First-principles data

Nb2Os3Sn2 (R3m) / DFT-HSE06 / theoretical density: 13.40 g/cc / mean nearest-neighbour distance: 2.670 angstrom / cell length a: 4.447 angstrom / c: 21.58 angstrom / average distance from the Os site to its first coordination shell: 2.860 angstrom
CuMoF6 (R-3) / DFT-r2SCAN / theoretical density: 4.481 g/cc / mean nearest-neighbour distance: 1.951 angstrom / cell length a: 4.979 angstrom / c: 14.16 angstrom / average Mo-site bond length (6 nearest neighbors): 1.935 angstrom
Sc4IrAu2Zn (R-3m) / DFT-r2SCAN / theoretical density: 9.324 g/cc / mean nearest-neighbour distance: 2.812 angstrom / cell length a: 4.713 angstrom / c: 23.09 angstrom / average Au-site bond length (14 nearest neighbors): 3.085 angstrom
TaCr2C (Cmmm) / DFT-PBEsol / theoretical density: 10.63 g/cc / mean nearest-neighbour distance: 1.997 angstrom / cell length a: 4.341 angstrom / cell parameter along the b axis: 7.538 angstrom / c: 2.836 angstrom / average Cr-site bond length (2 nearest neighbors): 1.939 angstrom